[MACE-MPA-0 (machine-learned potential)] PtRhO4 (space group Cmmm, No. 65): lowest optical phonon frequency at Γ (imaginary shown as negative) = 39.23 cm-1